First-principles data

crystal & symmetry & case & functional & remark & highest optical phonon frequency at Γ [cm-1] \\
\hline
CuGa2AsS2 & I-4m2 & -1% uniaxial strain along [100] & PET-MAD-S 1.6+D3(BJ) (machine-learned potential) & without LO-TO splitting & 345 \\